Calculated properties

[r2SCAN] a-In–Ga–Zn–O with cation ratio In:Ga:Zn = 1:3:6, Zn atom (bonded to 4 O; 3.96 Å from the defect) at interstitial H (charge -1; as H on metal; nearest metals Zn at 1.6 Å, Zn at 1.8 Å, Ga at 2.5 Å, Zn at 3.1 Å and Zn at 3.3 Å) (remark: such values missed their lab check; a learned potential made the glass; usually not the lowest form at this charge; the sign means little, as η is near 1): C_Q(⁶⁷Zn) = -12.5 MHz, EFG asymmetry parameter η = 0.96
[HSE06 on r2SCAN geometries] amorphous Ga-Zn-O with Ga:Zn = 1:5, Zn atom (bonded to 3 O; to 4 O without the defect; 2.98 Å from the defect) at interstitial H (charge -1; as a hydroxyl; nearest metals Zn at 2.4 Å, Zn at 2.4 Å, Zn at 2.5 Å, Ga at 2.6 Å and Zn at 2.8 Å) (remark: such values missed their lab check; a learned potential made the glass; metals trap two of the electrons, and in HSE06 such forms are almost never as stable as charge +1): C_Q(⁶⁷Zn) = -21.3 MHz